DFT results

* bare Ru(0001), inhibitor layer of acetic acid (bound by AcOH → C2H3O2* + ½ H2), 1.57 nm² cell, 0.6 molecules per nm²: r²SCAN+rVV10 average oxygen–ruthenium distance for the bonds that attach the adsorbate to the surface 2.09 Å, mean Bader (QTAIM) charge of a molecule's largest adsorbed fragment -0.59 e, difference in cell dipole moment, inhibited minus uninhibited surface (positive if its positive end points outward) 0.36 e Å